First-principles data

cesium hexafluorosilicate in Fm-3m, cubic, (110) facet, 9.4-Å-thick slab by MS2 -> ionization energy 8.05 eV